DFT (PBEsol) run on TiO2 (titanium dioxide) (space group Fd-3m), +3% biaxial strain in the (001) plane finished: static dielectric constant = 7.5; vs experiment: unstrained TiO2 (phase not stated): static permittivity = 85 (at 1 MHz)
DFT (PBE) run on Ga5AlP6 (space group Pm) finished: harmonic mean of the directional hole effective masses = 0.222 mₑ
SevenNet-0 (machine-learned potential) run on SnSi2Ge3 (space group Imm2) finished: GH = 18.78 GPa, polycrystalline Young's modulus (Hill) = 50.71 GPa
DFT (PBEsol) run on TiMo3S6Se2, nanosheet, +3% biaxial strain in its plane (remark: doubtful) finished: ionization energy = 5.94 eV